First-principles data

compound  symmetry  functional  result
C8H24Br3N4O4Pd  C2  r2SCAN+rVV10  Fermi-level density of states 0.009 per eV per atom
C24H24I2S2Si2  P-1  r2SCAN+rVV10 shifted to the HSE06 gap  n_∞ 2.00; high-frequency relative permittivity 4.00; refractive index n (λ = 589 nm) 2.15; double refraction at long wavelengths 0.683; birefringence (λ = 589 nm) 1.073; direct absorption edge (α = 1 μm⁻¹) 1.94 eV